Simulation summary

Pd7GaAs2Te2 (I4/mmm) by HSE06 => density of states within about 0.4 eV of the Fermi level 0.255 states/eV per atom
K3Na3Sb2 (Cm) by PET-OMat-S (machine-learned potential) => volume 37 Å³/atom